{"formula": "a 6-atom Bi cluster on monolayer WSe2", "case": "lowest heaped or upright form", "xc": "r2SCAN+rVV10", "shortest Bi-Bi distance in the cluster [angstrom]": 3.01, "shortest distance to a surface Se atom [angstrom]": 3.71, "net Bader charge of the cluster [e]": 0.17, "net spin magnetisation of the cluster by Hirshfeld partitioning [μ_B]": 0.0, "adhesion energy relative to the free cluster frozen in its supported geometry (positive = bound) [eV]": 1.00}
{"formula": "Bi3 cluster on Mo(110)", "case": "lowest-energy flat-lying configuration", "xc": "r2SCAN+rVV10", "shortest Bi-Bi distance in the cluster [angstrom]": 3.33, "shortest distance to a surface Mo atom [angstrom]": 2.77, "net Bader charge of the cluster [e]": -0.62, "net spin magnetisation of the cluster by Hirshfeld partitioning [μ_B]": 0.0, "adhesion energy relative to the free cluster frozen in its supported geometry (positive = bound) [eV]": 10.76}
{"formula": "4-atom bismuth nucleus on the clean distorted cubic TaN(100) surface", "case": "lowest-energy flat-lying configuration", "xc": "DFT-PBEsol", "remark": "a soft, vacancy-free slab, unlike the real crystal", "shortest Bi-Bi distance in the cluster [angstrom]": 3.06, "shortest distance to a surface Ta atom [angstrom]": 2.97, "net Bader charge of the cluster [e]": -0.69, "net spin magnetisation of the cluster by Hirshfeld partitioning [μ_B]": 0.0, "adhesion energy relative to the free cluster frozen in its supported geometry (positive = bound) [eV]": 6.03}
{"formula": "Bi 4-mer on monolayer hexagonal BN", "case": "lowest-energy flat-lying configuration", "xc": "r2SCAN+rVV10", "shortest Bi-Bi distance in the cluster [angstrom]": 2.93, "shortest distance to a surface B atom [angstrom]": 3.57, "net Bader charge of the cluster [e]": 0.07, "net spin magnetisation of the cluster by Hirshfeld partitioning [μ_B]": 0.0, "adhesion energy relative to the free cluster frozen in its supported geometry (positive = bound) [eV]": 0.60}
{"formula": "4-atom Bi nanocluster on the Si(100)-(2×1) surface whose dimer atoms are each terminated by one H", "case": "lowest-energy flat-lying configuration", "xc": "r2SCAN+rVV10", "remark": "the flat form isn't level", "shortest Bi-Bi distance in the cluster [angstrom]": 2.93, "shortest distance to a surface H atom [angstrom]": 2.97, "net Bader charge of the cluster [e]": 0.09, "net spin magnetisation of the cluster by Hirshfeld partitioning [μ_B]": 0.0, "adhesion energy relative to the free cluster frozen in its supported geometry (positive = bound) [eV]": 0.43}
{"formula": "Bi_3 on clean tetragonal W2N(001) (β-Mo2N structure)", "case": "lowest-energy flat-lying configuration", "xc": "DFT-PBEsol", "remark": "the surface is metastable, as it has a lower form", "shortest Bi-Bi distance in the cluster [angstrom]": 3.56, "shortest distance to a surface N atom [angstrom]": 2.66, "net Bader charge of the cluster [e]": -0.27, "net spin magnetisation of the cluster by Hirshfeld partitioning [μ_B]": 0.0, "adhesion energy relative to the free cluster frozen in its supported geometry (positive = bound) [eV]": 10.25}
{"formula": "Bi5 cluster on Ru(0001)", "case": "lowest-energy flat-lying configuration", "xc": "r2SCAN+rVV10", "shortest Bi-Bi distance in the cluster [angstrom]": 3.30, "shortest distance to a surface Ru atom [angstrom]": 2.67, "net Bader charge of the cluster [e]": 0.91, "net spin magnetisation of the cluster by Hirshfeld partitioning [μ_B]": 0.0, "adhesion energy relative to the free cluster frozen in its supported geometry (positive = bound) [eV]": 16.80}
{"formula": "Bi_5 cluster on graphene", "case": "lowest-energy non-flat-lying structure", "xc": "r2SCAN+rVV10", "shortest Bi-Bi distance in the cluster [angstrom]": 2.96, "shortest distance to a surface C atom [angstrom]": 3.51, "net Bader charge of the cluster [e]": 0.07, "net spin magnetisation of the cluster by Hirshfeld partitioning [μ_B]": 0.9, "adhesion energy relative to the free cluster frozen in its supported geometry (positive = bound) [eV]": 0.63}
{"formula": "m-HfO2(-111)-supported Bi_4 cluster (bare support)", "case": "lowest-energy non-flat-lying structure", "xc": "r2SCAN+rVV10", "shortest Bi-Bi distance in the cluster [angstrom]": 2.98, "shortest distance to a surface O atom [angstrom]": 2.94, "net Bader charge of the cluster [e]": 0.19, "net spin magnetisation of the cluster by Hirshfeld partitioning [μ_B]": 0.0, "adhesion energy relative to the free cluster frozen in its supported geometry (positive = bound) [eV]": 1.29}
{"formula": "a 5-atom Bi cluster on monolayer MoS2", "case": "lowest flat-lying form", "xc": "r2SCAN+rVV10", "shortest Bi-Bi distance in the cluster [angstrom]": 2.83, "shortest distance to a surface S atom [angstrom]": 3.39, "net Bader charge of the cluster [e]": 0.34, "net spin magnetisation of the cluster by Hirshfeld partitioning [μ_B]": 0.8, "adhesion energy relative to the free cluster frozen in its supported geometry (positive = bound) [eV]": 1.08}
{"formula": "Bi3 cluster on Cu(100)", "case": "lowest-energy flat-lying configuration", "xc": "r2SCAN+rVV10", "shortest Bi-Bi distance in the cluster [angstrom]": 3.10, "shortest distance to a surface Cu atom [angstrom]": 2.63, "net Bader charge of the cluster [e]": 0.24, "net spin magnetisation of the cluster by Hirshfeld partitioning [μ_B]": 0.0, "adhesion energy relative to the free cluster frozen in its supported geometry (positive = bound) [eV]": 7.82}